Computed values

1. La3Au2Al4 (C2/m, monoclinic): DFT (r2SCAN) (ρλ)_max (worst transport axis) 39.5 ×10⁻¹⁶ Ω m²
2. MgSb2Te4 (C2/m, monoclinic): r²SCAN+rVV10 E_f -0.33 eV/atom
3. SrMg2P2 (P-3m1, trigonal): r²SCAN with spin–orbit coupling valence-band spin-orbit splitting Δ_SO 0.062 eV, valence-band spin splitting 0.00 meV, valence-band spin-splitting coefficient α 0.00 eV Å, spin splitting Δ_CB 0.00 meV, spin-splitting coefficient α_CB 0.00 eV Å
4. C17H17NO2S (P2_1, monoclinic): r²SCAN+rVV10 hole effective mass along a 20 m_e, b-axis hole effective mass 43 m_e